Simulation summary

compound & symmetry & functional & result \\
\hline
Ni2RhSn & #12 & r2SCAN + spin-orbit coupling & orbital moments (spins along [1 0 0.18], Rh) 0.020 μB; orbital moments (spins along b, Rh) 0.011 μB \\
Sc3Zr3MnBi2 & #189 & r2SCAN + spin-orbit coupling & orbital moments (spins along [120], Sc) -0.006 μB; orbital moments (spins along [120], Zr) -0.008 μB; orbital moments (spins along [120], Mn) -0.003 μB; orbital moments (spins along a, Sc) -0.006 μB; orbital moments (spins along a, Zr) -0.004 μB; orbital moments (spins along a, Mn) -0.002 μB \\
Sc2FeRh & #123 & r2SCAN + spin-orbit coupling & orbital moments (spins along c, Fe) 0.065 μB; orbital moments (spins along a, Fe) 0.062 μB \\
Ba2BiRuO6 & #225 & r2SCAN + spin-orbit coupling & orbital moments (spins along c, Ru) -0.013 μB; orbital moments (spins along a, Ru) -0.012 μB \\
Fe2CoSnC & #65 & r2SCAN + spin-orbit coupling & orbital moments (spins along c, Fe) 0.033 μB \\
VCl3 & P-1 & r2SCAN + spin-orbit coupling & orbital moments (spins along [1 −0.11 −0.96], V) -0.036 μB; orbital moments (spins along [0.65 1 0.28], V) -0.036 μB \\
MnH2Se2 & #12 & r2SCAN + spin-orbit coupling & orbital moments (spins along [0.04 0 1], Se) 0.017 μB; orbital moments (spins along b, Se) 0.010 μB \\
Ti2CoPt2CuAl2 & #115 & r2SCAN + spin-orbit coupling & orbital moments (spins along a, Co) 0.040 μB; orbital moments (spins along b, Ti) -0.005 μB; orbital moments (spins along b, Co) 0.037 μB \\
V2CrNiIr2Al2 & #115 & r2SCAN + spin-orbit coupling & orbital moments (spins along c, V) 0.002 μB; orbital moments (spins along c, Ni) 0.021 μB; orbital moments (spins along [110], V) 0.010 μB; orbital moments (spins along [110], Cr) 0.010 μB; orbital moments (spins along [110], Ni) 0.017 μB \\
Ti2CrPt & P4/mmm & r2SCAN + spin-orbit coupling & orbital moments (spins along c, Ti) 0.006 μB; orbital moments (spins along c, Cr) 0.004 μB; orbital moments (spins along a, Cr) 0.006 μB \\
CsAcMnSe3 & Cmcm & r2SCAN + spin-orbit coupling & orbital moments (spins along [0.06 1 0], Mn) 0.020 μB; orbital moments (spins along [1 0 0], Mn) 0.018 μB \\
YFeC2 & Cc & r2SCAN + spin-orbit coupling & orbital moments (spins along [1 0 −0.30], Y) -0.002 μB; orbital moments (spins along [1 0 −0.30], Fe) 0.030 μB; orbital moments (spins along b, Y) -0.003 μB \\